crystal; space group; method; V/N [A^3/atom]
Ba2CdPtO4; #123; r2SCAN; 16.7
Ti3P2H2; R-3m; r2SCAN; 12.0